{"formula": "ZnGeN2", "sg": "P-6m2", "xc": "LDA", "ΔE_f [eV atom⁻¹]": 0.28}
{"formula": "HfTe2I2", "case": "2D sheet", "xc": "SevenNet-l3i5+D3(BJ) (machine-learned potential)", "ΔE_f [eV atom⁻¹]": -0.74}
{"formula": "Mg2Br3I", "sg": "P-6m2", "xc": "LDA", "ΔE_f [eV atom⁻¹]": -1.46}
{"formula": "VNbS2Se2", "sg": "P3m1", "xc": "PBE", "remark": "doubtful: it includes the strain energy of another functional's geometry", "ΔE_f [eV atom⁻¹]": -0.90}